Calculated properties

slab of Si0.5Ge0.5(100)-(2×1) with one Cl at each end of every surface dimer, one impact of a neutral 25 eV Kr atom, incident along the normal, on a line that passes 0.53 Å from Cl 2.0 Å above the top and 1.22 Å from Ge at the top, slab at 0 K
functional: PBEsol molecular dynamics
remark: not checked against measurements; one trajectory, not a mean
greatest depth of the Kr (below the host's highest atom, negative above it): -1.70 Å
greatest recoil energy of any of the slab's atoms: 14.08 eV

Mo(110)-(2×1)-O, 0.5 ML O in threefold hollow sites, one impact of a neutral 25 eV Kr atom, incident along the normal, on a line that passes 0.97 Å from Mo 0.1 Å below the top and 1.70 Å from Mo at the top, slab at 0 K
functional: r2SCAN molecular dynamics
remark: one trajectory, not a mean
greatest depth of the Kr (below the host's highest atom, negative above it): -0.95 Å
closest approach of the projectile to any Mo atom: 1.80 Å
closest approach of the projectile to any O atom: 2.57 Å
greatest recoil energy of any of the slab's Mo atoms: 9.65 eV
greatest recoil energy of any of the slab's O atoms: 0.62 eV